DFT results

Formula, Symmetry, Functional, Remark, Highest-frequency Γ mode without LO–TO splitting [cm-1]
TiSiC₂, #186, PBEsol, without LO-TO splitting, 799